Simulation summary

trigonal Sc₃Sn₄B (#162) was studied in r²SCAN, where its ΔH_f equals -0.33 eV/atom.